Formula & Symmetry & Case & Method & Result \\
\hline
rhombohedral WIn$_6$O$_{12}$ & R$\bar{3}$, #148 & (10$\bar{1}$0) in-plane biaxial strain of +0.8% & DFT-PBEsol & computed energy band gap 1.93 eV \\
tetragonal NiCaO$_2$ & P4/mmm, #123 & - & DFT-PBEsol & electron band mass 0.93 m₀ \\
tetragonal MgCu$_2$Sr$_2$O$_2$Se$_2$ & I4/mmm, #139 & under 4 GPa & DFT-r2SCAN & V/N 16.0 Å³ per atom \\
triclinic NiMo$_2$W$_2$ & P1, #1 & (001) in-plane biaxial strain of +1.5% & MS-PBEl & DOS within ~0.2 eV of E$_F$ 0.908 states/eV per atom \\
trigonal Y2Pt4PbGa & P-3m1, No. 164 & - & OFR2 & ΔE$_f$ -0.93 eV atom⁻¹ \\
ScMnPb & P4/nmm & - & DFT-HSE06 & DOS within ~0.2 eV of E$_F$ 0.326 states/eV per atom; spin polarization near the Fermi level -56.77 %; largest single-site spin moment (m$_{max}$) 4.099 μB \\
rhombohedral SnNiCl$_6$ & R$\bar{3}$, #148 & - & DFT-PBEsol & electron band mass 2.03 m₀ \\
monoclinic ordered BaGeAs$_{0.5}$P$_{1.5}$ & C2, #5 & - & PET-OMat-S (machine-learned potential) & V/N 27.2 Å³ per atom \\
Cd2Zn2S3Se & R3m & - & DFT-HSE06 & ΔE$_f$ -0.80 eV atom⁻¹ \\
tetragonal RbCl$_2$ & I4/mmm, #139 & (110) in-plane biaxial strain of +3% & DFT-HSE06 & computed lowest direct band-gap energy E$_{dir}$ 4.325 eV; strain-induced change in total energy 3.995 meV atom⁻¹; half-trace of the in-plane stress tensor (compression negative) 0.515 GPa \\
monoclinic AlIn$_2$PAs$_2$ & Pm, #6 & uniaxially strained by +2% along [001], zero transverse strain & DFT-r2SCAN & electron band mass 0.06 m₀ \\
C6H8N10O10 & P-1 & -0.8% biaxial strain in the (010) plane & HSE06+D3 & computed lowest direct band-gap energy E$_{dir}$ 3.576 eV; strain-induced change in total energy 0.312 meV atom⁻¹; half-trace of the in-plane stress tensor (compression negative) -0.259 GPa \\